DFT results

crystal, symmetry, case, theory, result, measured
RbEuGdF6, P-6, -, DFT-PBE, calculated density 6.07 g/cm^3; decomposition energy (negative if stable) 12 meV per atom; E_coh 5.15 eV per atom; Fermi-level density of states 2.43 per eV per atom, -
Cs3SbS2F4, Pc, -, r²SCAN+rVV10, calculated density 4.17 g/cm^3; decomposition energy (negative if stable) 47 meV per atom; E_coh 3.67 eV per atom, -
Zr8Mo4O15(O2)(PO4)8, P1, -, r²SCAN+U, calculated density 3.15 g/cm^3, -
(C4H4N2)(C2N2S)2, P-1, -, r²SCAN+D4, calculated density 1.57 g/cm^3; decomposition energy (negative if stable) 463 meV per atom, -
sodium orthovanadate, Pmn21, -, r²SCAN+U, calculated density 2.60 g/cm^3; decomposition energy (negative if stable) -101 meV per atom, Na3VO4 (cubic): density 2.722 g/cm³
cadmium phosphide, Pn-3m, -, r²SCAN+rVV10, calculated density 5.65 g/cm^3; decomposition energy (negative if stable) 198 meV per atom; E_coh 2.14 eV per atom; Fermi-level density of states 0.03 per eV per atom, "Cd3P2 (P42/nmc): density 5.6 g/cm³ (300 K, X-ray)"
PbBi2O4Cl, P4/mmm, -, HSE06+D3, calculated density 9.10 g/cm^3; decomposition energy (negative if stable) 129 meV per atom, -
W5Os3B2C5, R3m, spin polarisation off, DFT-r2SCAN, calculated density 16.29 g/cm^3; E_coh 7.75 eV per atom; Fermi-level density of states 0.199 per eV per atom, -
Cs3Ni2Cl7, Cmmm, -, r²SCAN+U, calculated density 3.53 g/cm^3; decomposition energy (negative if stable) 24 meV per atom, -
CsAg2InSb2, P-3m1, -, r²SCAN+rVV10, calculated density 6.61 g/cm^3; decomposition energy (negative if stable) 170 meV per atom; E_coh 2.70 eV per atom; Fermi-level density of states 0.45 per eV per atom, -
vanadium(III) phosphate, I-4, -, r²SCAN+U, calculated density 2.42 g/cm^3, -
FeRhO4, I41md, -, r²SCAN+U, calculated density 6.01 g/cm^3; decomposition energy (negative if stable) 76 meV per atom; Fermi-level density of states 0.26 per eV per atom, -
CdVO3, Pnma, -, DFT-r2SCAN, calculated density 5.23 g/cm^3; decomposition energy (negative if stable) -2 meV per atom; E_coh 4.98 eV per atom, -
Rb2CoI4, P21/m, -, r²SCAN+U+rVV10, calculated density 4.15 g/cm^3; decomposition energy (negative if stable) -32 meV per atom, "density 4.02 g/cm³ (Sr2GeS4 type, single crystal, measured density)"
ZnNiCo3O8, R3m, -, r²SCAN+U, calculated density 5.56 g/cm^3; decomposition energy (negative if stable) 87 meV per atom, -
Cs2HgO2, I4/mmm, -, r²SCAN+rVV10, calculated density 6.04 g/cm^3; E_coh 2.80 eV per atom, -
Zr15O2, P-31m, -, DFT-r2SCAN, calculated density 6.54 g/cm^3; decomposition energy (negative if stable) 64 meV per atom; E_coh 6.01 eV per atom; Fermi-level density of states 0.97 per eV per atom, -
BaLaNiRuO6, F-43m, -, DFT-r2SCAN, calculated density 7.12 g/cm^3; E_coh 5.66 eV per atom, -
Mg2AlTaO6, R3, -, DFT-r2SCAN, calculated density 5.74 g/cm^3; decomposition energy (negative if stable) 34 meV per atom; E_coh 6.33 eV per atom, -
ZnMnTi2O6, R3, -, DFT-r2SCAN, calculated density 4.95 g/cm^3; decomposition energy (negative if stable) 40 meV per atom; E_coh 5.82 eV per atom, -
NbCoSi, Pnma, -, DFT-r2SCAN, calculated density 7.55 g/cm^3; decomposition energy (negative if stable) -101 meV per atom; E_coh 5.97 eV per atom; Fermi-level density of states 0.25 per eV per atom, -
C3H4SeS, P-1, -, r²SCAN+rVV10, calculated density 2.08 g/cm^3; decomposition energy (negative if stable) 298 meV per atom; E_coh 4.10 eV per atom, -
InReO4F2, P-1, -, r²SCAN+rVV10, calculated density 5.81 g/cm^3; decomposition energy (negative if stable) 0 meV per atom; E_coh 5.06 eV per atom, -
Cs3MnS4, C2/c, -, r²SCAN+rVV10, calculated density 3.58 g/cm^3; E_coh 3.36 eV per atom; Fermi-level density of states 0.357 per eV per atom, -